Task: estimate the r2SCAN+SOC result for Ga2InAlAs3Sb [No. 38] ((001) in-plane biaxial strain of +3%).
Answer: atomic volume 27 Å³/atom

Task: estimate the HSE06 result for Al3In3P5Sb [No. 8].
Answer: lowest ω_opt(Γ) (< 0 if imaginary) 54.31 1/cm

Q: What does r²SCAN give for Ru2CaSiGe [No. 107] (constrained to the CaCo2SiGe lattice)?
A: The mean nearest-neighbour distance is 2.454 Å and the avg. NN distance at the Ru site (4 neighbors) is 2.346 Å.

Task: estimate the r²SCAN result for CdCaF4 [No. 141].
Answer: E_f -3.4 eV atom⁻¹